We ran binary-encounter-Bethe (BEB) theory on G0W0 levels//ωB97X-D3(BJ) on gaseous NOI (name: iodooxonitrogen) (remark: not checked against measurements) and found that its electron energy at the peak of the ionization cross section is 66 eV. When the reaction Cu(CH3CH(CH2)CH3)* → Cu* + CH3CH(CH2)CH3* on Al/Cu-terminated θ-CuAl2(101) is calculated with harmonic transition-state theory on RPBE//rev-vdW-DF2 (remark: the surface itself rearranges; only an estimate, as no saddle converged), the log10 of the backward rate constant in s⁻¹ (300 °C, per site at unit coverages) is 9.4.